MnCr2SnO6 in R3, No. 146 | r²SCAN | largest single-site spin moment (m_max): 4.269 Bohr magnetons